Q: What does HSE06 hybrid DFT give for a neutral missing Mo atom (V_Mo) (site 1 of 4) in WMo7 [#123] (cell size N_atoms = 32) (remark: doubtful)?
A: The average DOS within approximately ±0.4 eV of the Fermi level is 0.456 states/eV per atom.

Task: estimate the r²SCAN+rVV10 result for ReCr2O6(100) [#136] (6.7 Å thick layer) (remark: doubtful: it includes the strain energy of another functional's geometry).
Answer: specific surface energy 2.0 J m-2

Q: What does rVV10 give for Sb substituting for Te in WMo2S5Te [P3m1] (1 in 7)?
A: The substitutional energy is 0.7 eV.

Q: What does r2SCAN meta-GGA give for IrPtNi3Al5(110) [#99] (6.2 Å thick layer)?
A: The specific surface energy is 1.7 J m-2.

Q: What does DFT (PBEsol) give for a neutral missing C atom (V_C) in Ge7C [#215] (32-atom supercell, C-rich conditions)?
A: The energy of formation is -0.6 eV.

Q: What does r²SCAN+D3(BJ) give for Si substituting for Al (site 2 of 3) in InAl3Te4 [P63mc] (1 in 18) (remark: doubtful: the moment doesn't fit the electron count, so bands are partly filled on this k-mesh)?
A: The total spin magnetic moment of the cell is 0.556 Bohr magnetons and the maximum local spin moment is 0.047 Bohr magnetons.

Q: What does r2SCAN meta-GGA give for a neutral missing As atom (V_As) (site 1 of 3) in Ga3PAs2 [#21] (24-atom supercell, elemental reference states)?
A: The energy of formation is 3.6 eV.

Q: What does DFT (PBEsol) give for N at the O position (N_O) in AgCd2GaO4 [#121] (substituted fraction x = 1/16)?
A: The average DOS within approximately ±0.4 eV of the Fermi level is 0.309 states/eV per atom.

Q: What does DFT (PBEsol) give for a (001) film of Pt3AgCu8 (~13 Å thick ({111} of the parent cubic lattice), outermost Cu replaced by Co)?
A: The calculated energy band gap is 0.0 eV.

Task: estimate the DFT-LDA result for a sheet of W2Se3Te [#10] (1L) (remark: doubtful).
Answer: valence band maximum below the vacuum level 5.5 eV

Q: What does SCAN give for SnSi8C(010) [#8] (7.4 Å thick layer) (remark: doubtful: it includes the strain energy of another functional's geometry)?
A: The specific surface energy is 1.3 J m-2.

Task: estimate the HSE06 hybrid DFT result for Ta6Ru5Rh(100) [#12] (18.7 Å thick layer).
Answer: average DOS within approximately ±0.2 eV of the Fermi level 0.571 states/eV per atom

Task: estimate the r²SCAN+rVV10 result for the (100) surface of Pb3SSeTe [C2/m] (6.5 Å film).
Answer: valence band maximum below the vacuum level 4.4 eV

Task: estimate the r2SCAN meta-GGA result for In4AlP4As [I-4m2].
Answer: average volume per atom 25 Å^3/atom

Q: What does HSE06 hybrid DFT give for Al substituting for Cd (next to 4 Te) in Cd3Hg2STe4 [P1] (1 in 9) (remark: doubtful)?
A: The substitutional energy is 0.6 eV.

Q: What does r²SCAN+rVV10 give for InMnBr3 [#62]?
A: The maximum local spin moment is 4.586 Bohr magnetons.

Task: estimate the optPBE-vdW result for Rh substituting for Ir in La3IrO7 [Cmcm] (1 in 4) (remark: doubtful: it includes the strain energy of another functional's geometry).
Answer: substitutional energy 0.1 eV

Task: estimate the r²SCAN+rVV10 result for the (110) surface of HfRhNiSn [F-43m] (9.0 Å film).
Answer: average DOS within approximately ±0.2 eV of the Fermi level 0.651 states/eV per atom

Task: estimate the r2SCAN meta-GGA result for a neutral Sn-on-Tl antisite in Tl2Sn2S3 [C2/c] (28-atom cell).
Answer: average outward relaxation of the first-neighbor shell around the defect -0.104 Å and largest atomic shift in the host crystal 0.305 Å

Q: What does DFT (PBEsol) give for ScNb2B6(10-10) [#191] (13.9 Å thick layer)?
A: The average DOS within approximately ±0.2 eV of the Fermi level is 0.220 states/eV per atom.

Task: estimate the HISS result for 1T-TaS2 [P-3m1] (remark: doubtful: the cell's symmetry or starting geometry may have kept it from a lower structure).
Answer: average DOS within approximately ±0.4 eV of the Fermi level 0.382 states/eV per atom

Q: What does SevenNet-0+D3(BJ) (machine-learned potential) give for ZrP2O6F2 [#164]?
A: The average volume per atom is 14 Å^3/atom.

Task: estimate the HSE06 hybrid DFT result for Mg2Zn3Se4Te(11-20) [#160] (8.2 Å thick layer).
Answer: conduction band minimum below the vacuum level 3.4 eV

Task: estimate the DFT (PBEsol) result for MoPt3 [Pmmm].
Answer: average volume per atom 15 Å^3/atom